Computed values

With DFT-r2SCAN, we obtain for a neutral missing silicon atom (next to 4 Si and 4 Zr) in C49 ZrSi2 (supercell size: 54 atoms) a mean radial displacement of the defect's first coordination shell (positive outward) of 0.020 Å and a maximum host-atom displacement of 0.084 Å. With rev-vdW-DF2, we obtain for a neutral missing phosphorus atom in PtPBr [P3m1, No. 156] (supercell size: 27 atoms) a mean radial displacement of the defect's first coordination shell (positive outward) of 0.042 Å and a maximum host-atom displacement of 0.233 Å. Calculations on a neutral missing germanium atom (site 1 of 2) in ScGe2SbTe5 [P3m1, No. 156] (supercell size: 36 atoms) with rev-vdW-DF2 yield a mean radial displacement of the defect's first coordination shell (positive outward) of -0.047 Å and a maximum host-atom displacement of 0.347 Å. Calculations on a neutral missing aluminum atom (site 3 of 4) in InAl4Sb5 [Cm, No. 8] (supercell size: 30 atoms) with DFT-PBEsol yield a mean radial displacement of the defect's first coordination shell (positive outward) of -0.316 Å and a maximum host-atom displacement of 0.390 Å. With DFT (LDA), we obtain for a neutral missing niobium atom in TaNbN2 [P-6m2, No. 187] (supercell size: 36 atoms) a mean radial displacement of the defect's first coordination shell (positive outward) of 0.104 Å and a maximum host-atom displacement of 0.155 Å. Calculations on a neutral missing nitrogen atom (site 2 of 3) in ScGaAlN3 [Imm2, No. 44] (supercell size: 30 atoms) with DFT-PBE yield a mean radial displacement of the defect's first coordination shell (positive outward) of 0.014 Å and a maximum host-atom displacement of 0.157 Å. Calculations on a neutral missing sodium atom in antifluorite Na2S [Fm-3m, No. 225] (supercell size: 48 atoms) with DFT-PBEsol yield a mean radial displacement of the defect's first coordination shell (positive outward) of 0.175 Å and a maximum host-atom displacement of 0.214 Å. Calculations on a neutral H vacancy (4-fold site) in cotunnite-type CaH2 [Pnma] (24-atom cell) with DFT-PBEsol yield a mean radial displacement of the defect's first coordination shell (positive outward) of 0.023 Å and a maximum host-atom displacement of 0.056 Å. Calculations on a neutral N vacancy (site 4 of 4) in Sc5InN6 [P2/m] (24-atom cell) with DFT-PBE yield a mean radial displacement of the defect's first coordination shell (positive outward) of 0.070 Å and a maximum host-atom displacement of 0.078 Å. With DFT-PBEsol, we obtain for a neutral missing aluminum atom (next to 2 Ga and 1 Ge) in Sr2GaAl2Ge [Pmm2, No. 25] (supercell size: 24 atoms) a mean radial displacement of the defect's first coordination shell (positive outward) of -0.090 Å and a maximum host-atom displacement of 0.116 Å. Calculations on a neutral missing indium atom in Ni3InBi [P-6m2, No. 187] (supercell size: 30 atoms) with DFT-PBE yield a mean radial displacement of the defect's first coordination shell (positive outward) of 0.095 Å and a maximum host-atom displacement of 0.248 Å. Calculations on a neutral missing oxygen atom in ilmenite LiNbO3 (supercell size: 40 atoms) with DFT-PBEsol yield a mean radial displacement of the defect's first coordination shell (positive outward) of 0.114 Å and a maximum host-atom displacement of 0.268 Å. Calculations on a neutral Ga-on-In antisite (site 2 of 2) in In2GaAl2As5 [Cm] (30-atom cell) with DFT-PBEsol yield a mean radial displacement of the defect's first coordination shell (positive outward) of -0.137 Å and a maximum host-atom displacement of 0.155 Å. With DFT-PBEsol, we obtain for a neutral lead-on-cadmium antisite defect in PbCdTe2 [R-3m, No. 166] (supercell size: 28 atoms) a mean radial displacement of the defect's first coordination shell (positive outward) of 0.137 Å and a maximum host-atom displacement of 0.147 Å. With PBE+D3(BJ), we obtain for a neutral missing bismuth atom (site 4 of 4) in Bi4InSbTe9 [P1, No. 1] (supercell size: 30 atoms) a mean radial displacement of the defect's first coordination shell (positive outward) of -0.033 Å and a maximum host-atom displacement of 0.508 Å. Calculations on a neutral missing nitrogen atom (site 1 of 4) in alpha-Si3N4 [P31c, No. 159] (supercell size: 28 atoms) with DFT-PBEsol yield a mean radial displacement of the defect's first coordination shell (positive outward) of -0.057 Å and a maximum host-atom displacement of 0.204 Å. Calculations on a neutral missing tantalum atom in TaW2N3 [P-6m2, No. 187] (supercell size: 24 atoms) with DFT-PBE yield a mean radial displacement of the defect's first coordination shell (positive outward) of 0.077 Å and a maximum host-atom displacement of 0.099 Å. Calculations on a neutral missing titanium atom in C49 TiSi2 (supercell size: 30 atoms) with DFT-r2SCAN yield a mean radial displacement of the defect's first coordination shell (positive outward) of -0.091 Å and a maximum host-atom displacement of 0.162 Å. With DFT-r2SCAN, we obtain for a neutral mercury-on-zinc antisite defect in HgZnTe2 [P6_3mc, No. 186] (supercell size: 32 atoms) a mean radial displacement of the defect's first coordination shell (positive outward) of 0.135 Å and a maximum host-atom displacement of 0.170 Å. With DFT-PBEsol, we obtain for a neutral missing titanium atom (site 2 of 2) in HfNbTi2O8 [Cmm2, No. 35] (supercell size: 24 atoms) a mean radial displacement of the defect's first coordination shell (positive outward) of 0.171 Å and a maximum host-atom displacement of 0.270 Å. Calculations on a neutral missing gold atom in ScAuGe [P6_3mc, No. 186] (supercell size: 36 atoms) with DFT-PBE yield a mean radial displacement of the defect's first coordination shell (positive outward) of -0.163 Å and a maximum host-atom displacement of 0.201 Å. Calculations on a neutral missing titanium atom in Ti2NbAl9 [C2/m, No. 12] (supercell size: 36 atoms) with DFT-PBEsol yield a mean radial displacement of the defect's first coordination shell (positive outward) of -0.012 Å and a maximum host-atom displacement of 0.155 Å. Calculations on a neutral osmium-on-selenium antisite defect in pyrite-type OsSe2 (supercell size: 24 atoms) with DFT-r2SCAN yield a mean radial displacement of the defect's first coordination shell (positive outward) of -0.072 Å and a maximum host-atom displacement of 0.095 Å. With DFT-PBEsol, we obtain for a neutral missing indium atom in InAlO2 [P6_3/mmc, No. 194] (supercell size: 32 atoms) a mean radial displacement of the defect's first coordination shell (positive outward) of 0.005 Å and a maximum host-atom displacement of 0.041 Å. With DFT-PBEsol, we obtain for a neutral silicon-on-germanium antisite defect (site 1 of 3) in SiGe3N4O2 [P1, No. 1] (supercell size: 30 atoms) a mean radial displacement of the defect's first coordination shell (positive outward) of -0.104 Å and a maximum host-atom displacement of 0.188 Å. With DFT-PBEsol, we obtain for a neutral Ga vacancy (next to 6 La and 3 Mg) in MgLaGa [P31m] (27-atom cell) a mean radial displacement of the defect's first coordination shell (positive outward) of 0.025 Å and a maximum host-atom displacement of 0.058 Å. Calculations on a neutral missing oxygen atom (site 5 of 5) in La4Y2O9 [P-1, No. 2] (supercell size: 30 atoms) with DFT-PBEsol yield a mean radial displacement of the defect's first coordination shell (positive outward) of 0.014 Å and a maximum host-atom displacement of 0.077 Å. Calculations on a neutral missing fluorine atom (next to 1 Ca, 6 F and 3 Pb) in CaPbF4 [R-3m, No. 166] (in-plane biaxial strain of -1%, (0001) orientation (pseudocubic {111}), 24-atom simulation cell) with DFT-PBEsol yield a mean radial displacement of the defect's first coordination shell (positive outward) of -0.021 Å and a maximum host-atom displacement of 0.234 Å. Calculations on a neutral platinum-on-germanium antisite defect in Pt4GeSi [C2/m, No. 12] (supercell size: 24 atoms) with DFT-PBEsol yield a mean radial displacement of the defect's first coordination shell (positive outward) of 0.069 Å and a maximum host-atom displacement of 0.318 Å. With DFT-PBEsol, we obtain for a neutral missing sulfur atom (site 3 of 3) in Pb6S5Se [P-3m1, No. 164] (supercell size: 36 atoms) a mean radial displacement of the defect's first coordination shell (positive outward) of -0.068 Å and a maximum host-atom displacement of 0.080 Å. With DFT-PBEsol, we obtain for a neutral missing gallium atom (next to 3 P and 1 Sb) in Ga2PSb [R3m, No. 160] (supercell size: 32 atoms) a mean radial displacement of the defect's first coordination shell (positive outward) of -0.492 Å and a maximum host-atom displacement of 2.063 Å. Calculations on a neutral Si vacancy in Ni3RuSi8 [Pm-3m] (24-atom cell) with DFT-PBEsol yield a mean radial displacement of the defect's first coordination shell (positive outward) of -0.006 Å and a maximum host-atom displacement of 0.046 Å.